With r2SCAN+U, we obtain for Mg3CoO4 (Pm-3m) a maximum local magnetic moment of 2.56 μ_B, a saturation magnetisation μ_0M_s of 0.00 T and a ferromagnetic stabilization energy relative to the lowest competing magnetic order of -100 meV per magnetic atom.
With r²SCAN, we obtain for potassium sodium aluminum fluoride (K2NaAlF6) (Fm-3m) a mass density of 3.04 g/cm3, an energy relative to competing phases of -47 meV/atom and a cohesive energy of 4.64 eV/atom. In experiments on it, the density is 2.99 g/cm³ (elpasolite, given as specific gravity).
Calculations on cesium sodium yttrium hydride (Cs2NaYH6) (Fm-3m) with r²SCAN yield a magnetic moment per atom of 0.00 μB per atom.
With HSEsol, we obtain for potassium palladium chloride (K10Pd5Cl24) (P4/mmm) a ΔEf of -1.40 eV/atom.
With r2SCAN+U, we obtain for CuMn(CO3)2 (P21/c) (remark: the magnetic order is undecided) a maximum local magnetic moment of 4.27 μ_B, a saturation magnetisation μ_0M_s of 0.47 T and a ferromagnetic stabilization energy relative to the lowest competing magnetic order of -17 meV per magnetic atom.
Calculations on C2I (Pmma) with r²SCAN yield a ΔEf of 0.05 eV/atom.
Calculations on LaOSe (Cmce) with r2SCAN+rVV10 yield a B0 of 91 GPa.
With r²SCAN, we obtain for LiBPO4F (Cc) a ΔEf of -2.63 eV/atom.